ScPtGe (space group Pnma, #62) by PBEsol + spin-orbit coupling => ρ(300 K) 40 micro-ohm cm
BaPt2 (space group Fd-3m, #227) by PBEsol + spin-orbit coupling => ρ(300 K) 30 micro-ohm cm
C40 tantalum disilicide by PBEsol + spin-orbit coupling => ρ(300 K) 33 micro-ohm cm; vs measured: resistivity 46 μΩ cm (silicide on bulk Si)
Ta3CoAl2C (space group Fd-3m) by r²SCAN => ρ(300 K) 59 micro-ohm cm
Mn3Co4Al (space group I4/mmm, #139) by GGA-PBEsol => ρ(300 K) 37 micro-ohm cm
MnPd2Pt5 (space group I4/mmm, #139) by GGA-PBEsol => ρ(300 K) 11 micro-ohm cm
HfRh4Zn2In (space group P4/mmm) by PBEsol + spin-orbit coupling => ρ(300 K) 8 micro-ohm cm
Ni2Pd (space group I4/mmm, #139) by GGA-PBEsol => ρ(300 K) 3 micro-ohm cm
Ti2GaC MAX phase (space group P63/mmc, #194) by r²SCAN => ρ(300 K) 15 micro-ohm cm
La2Rh5B4 (space group Fmmm) by r²SCAN => ρ(300 K) 47 micro-ohm cm
SmRhSn (space group P-62m) by r²SCAN => ρ(300 K) 75 micro-ohm cm
MgAgAu2 (space group I4/mmm, #139) by PBEsol + spin-orbit coupling => ρ(300 K) 5 micro-ohm cm
tulameenite (FePt2Cu) by GGA-PBEsol => ρ(300 K) 20 micro-ohm cm
Sc3IrZn3Ge2 (space group P-62m, #189) by PBEsol + spin-orbit coupling => ρ(300 K) 51 micro-ohm cm
Hf3Cu4Ge2 (space group P-62m, #189) by PBEsol + spin-orbit coupling => ρ(300 K) 65 micro-ohm cm
HfAu (space group P4/nmm, #129) by PBEsol + spin-orbit coupling => ρ(300 K) 18 micro-ohm cm
cubic Laves phase GdPt2 by GGA-PBEsol => ρ(300 K) 38 micro-ohm cm
EuOs2P2 (space group I4/mmm, #139) by GGA-PBEsol => ρ(300 K) 17 micro-ohm cm
Sc3Cu4Ge4 (space group Immm, #71) by r²SCAN => ρ(300 K) 20 micro-ohm cm
MgRhIr2 (space group Imm2, #44) by r²SCAN => ρ(300 K) 11 micro-ohm cm
Mg4Ir2GeSi (space group P-6m2, #187) by r²SCAN => ρ(300 K) 11 micro-ohm cm
Sr2Pd3CuGe4 (space group P-4m2, #115) by r²SCAN => ρ(300 K) 34 micro-ohm cm
BaAu (space group Pnma, #62) by r²SCAN => ρ(300 K) 50 micro-ohm cm
Ti3N (space group P6322, #182) by r²SCAN => ρ(300 K) 86 micro-ohm cm
NbW5 (space group Cmmm, #65) by r²SCAN => ρ(300 K) 5 micro-ohm cm
HfPdPtAu (space group I-4m2, #119) by PBEsol + spin-orbit coupling => ρ(300 K) 9 micro-ohm cm
Ni8N (space group Fm-3m, #225) by GGA-PBEsol => ρ(300 K) 26 micro-ohm cm
Zr3P (space group P42/n) by GGA-PBEsol => ρ(300 K) 200 micro-ohm cm
DyAg2In (space group Fm-3m, #225) by r²SCAN => ρ(300 K) 20 micro-ohm cm
scandium monogermanide (space group I41/amd, #141) by r²SCAN => ρ(300 K) 59 micro-ohm cm
CoPd8 (space group I4/mmm, #139) by GGA-PBEsol => ρ(300 K) 6 micro-ohm cm
ScMgRh4Al2 (space group P4/mmm, #123) by r²SCAN => ρ(300 K) 5 micro-ohm cm